First-principles data

In5Ga2Sb3As4 (R3m) (-3.6% uniaxial strain along [0001]) was studied in BEEF-vdW, where its lowest optical phonon at the zone centre (negative if imaginary) equals 22.15 cm⁻¹.

Au2SnCuIn2 (P-4m2) was studied in HSE06 hybrid DFT, where its lowest optical phonon at the zone centre (negative if imaginary) equals 34.02 cm⁻¹.